Simulation summary

According to HSE06, RhCa$_{2}$ (I4/mcm, tetragonal) (remark: without LO-TO splitting) has an ω$_{max}$(Γ) of 218 1/cm.

According to HSE06, MnCr2Co3 (C2/m) (remark: without LO-TO splitting) has an ω$_{max}$(Γ) of 315 1/cm.

According to SG4, AlAg$_{7}$ (Fm-3m, cubic) (remark: without LO-TO splitting) has an ω$_{max}$(Γ) of 203 1/cm.

According to LDA, MnNi$_{2}$ (P-3m1, trigonal) (remark: not the ground state; without LO-TO splitting) has an ω$_{max}$(Γ) of 280 1/cm.

According to PET-OMat-S (machine-learned potential), AlAg$_{3}$Mn$_{2}$ (P4mm, tetragonal) (remark: without LO-TO splitting) has an ω$_{max}$(Γ) of 271 1/cm.

At the MACE-MPA-0 (machine-learned potential) level, Co$_{5}$Si (Cmmm, orthorhombic) (remark: without LO-TO splitting) shows an ω$_{max}$(Γ) of 275 1/cm.

At the PBEsol level, Al$_{2}$Hf$_{5}$N$_{3}$ (R-3m, rhombohedral) (remark: without LO-TO splitting) shows an ω$_{max}$(Γ) of 551 1/cm.

At the MACE-MPA-0 (machine-learned potential) level, Pb$_{3}$SnSSe$_{3}$ (I4mm, tetragonal) (remark: without LO-TO splitting) shows an ω$_{max}$(Γ) of 186 1/cm.

According to PET-OMat-S (machine-learned potential), InPt$_{4}$Fe$_{3}$ (Pmmm, orthorhombic) (remark: without LO-TO splitting) has an ω$_{max}$(Γ) of 215 1/cm.

At the MACE-MPA-0 (machine-learned potential) level, HfPr$_{2}$N$_{2}$S$_{2}$ (I4/mmm, tetragonal) (remark: without LO-TO splitting) shows an ω$_{max}$(Γ) of 542 1/cm.

At the PBEsol level, BaCaTaNbO6 (F-43m) (remark: without LO-TO splitting) shows an ω$_{max}$(Γ) of 773 1/cm.

At the PET-OMat-S (machine-learned potential) level, Zn$_{3}$HgS$_{3}$Te (R3m, rhombohedral) (remark: without LO-TO splitting) shows an ω$_{max}$(Γ) of 311 1/cm.

At the PET-OMat-S (machine-learned potential) level, GaFeZr$_{4}$ (P4/mcc, tetragonal) (remark: without LO-TO splitting) shows an ω$_{max}$(Γ) of 247 1/cm.

According to MACE-MPA-0 (machine-learned potential), TaLa$_{2}$N$_{3}$O (Immm, orthorhombic) (remark: without LO-TO splitting) has an ω$_{max}$(Γ) of 661 1/cm.

According to SevenNet-l3i5 (machine-learned potential), Nb4CrCN4 (I4mm) (remark: without LO-TO splitting) has an ω$_{max}$(Γ) of 656 1/cm.

At the PBEsol level, dibarium trisilicate (Ba$_{2}$Si$_{3}$O$_{8}$) (P2$_{1}$, monoclinic) (+1.5% biaxial strain in the (001) plane, other dimensions held) (remark: without LO-TO splitting) shows an ω$_{max}$(Γ) of 1125 1/cm.

At the PBEsol level, YRu (Pm-3m) (remark: without LO-TO splitting) shows an ω$_{max}$(Γ) of 164 1/cm.

According to PBEsol, Sn$_{4}$AgAuPd$_{2}$ (P-3m1, trigonal) (remark: without LO-TO splitting) has an ω$_{max}$(Γ) of 189 1/cm.

At the PBEsol level, PbRb$_{2}$Sb$_{2}$ (Ibam, orthorhombic) (remark: without LO-TO splitting) shows an ω$_{max}$(Γ) of 149 1/cm.

At the PET-OMat-S (machine-learned potential) level, Lu$_{4}$GeAsSe$_{2}$ (P2/m, monoclinic) (remark: without LO-TO splitting) shows an ω$_{max}$(Γ) of 208 1/cm.

At the LDA level, C15 PuNi2 (Fd-3m) (remark: without LO-TO splitting) shows an ω$_{max}$(Γ) of 321 1/cm.

According to r2SCAN, NbY$_{3}$O$_{7}$ (Pnma, orthorhombic) (on the lattice of La3NbO7) (remark: without LO-TO splitting) has an ω$_{max}$(Γ) of 855 1/cm.

At the rev-vdW-DF2 level, HfH2Se2 (C2/m) (remark: without LO-TO splitting) shows an ω$_{max}$(Γ) of 4235 1/cm.

At the PBEsol level, TiGaBr6 (R-3) (remark: without LO-TO splitting) shows an ω$_{max}$(Γ) of 228 1/cm.

According to SevenNet-0 (machine-learned potential), Cu$_{4}$CdMgO$_{6}$ (Pmm2, orthorhombic) (remark: without LO-TO splitting) has an ω$_{max}$(Γ) of 521 1/cm.

According to MACE-MPA-0 (machine-learned potential), CoMn$_{4}$Ge (Cmmm, orthorhombic) (remark: without LO-TO splitting) has an ω$_{max}$(Γ) of 225 1/cm.

At the SevenNet-l3i5+D3(BJ) (machine-learned potential) level, C22H18Cl2N2Pd (P-1) (at 6 GPa) (remark: without LO-TO splitting) shows an ω$_{max}$(Γ) of 3334 1/cm.

At the PET-OMat-S (machine-learned potential) level, GaCo$_{3}$Mn$_{2}$ (Cmmm, orthorhombic) (remark: without LO-TO splitting) shows an ω$_{max}$(Γ) of 281 1/cm.

According to r2SCAN, CoCuSn6 (R-3) (remark: without LO-TO splitting) has an ω$_{max}$(Γ) of 241 1/cm.

According to PBEsol, Sr2AgO2Cl (R-3m) (remark: without LO-TO splitting) has an ω$_{max}$(Γ) of 548 1/cm.

At the PBEsol level, W$_{2}$GaNaO$_{8}$ (P-3m1, trigonal) (remark: without LO-TO splitting) shows an ω$_{max}$(Γ) of 1014 1/cm.

At the GFN1-xTB (tight binding) level, Pb6SSeTe4 (Cm, #8) (remark: without LO-TO splitting) shows an ω$_{max}$(Γ) of 238 1/cm.